First-principles data

crystal, space group, theory, volume [Å³ per atom]
GaAl2AsSb2, Imm2, PBEsol, 26.9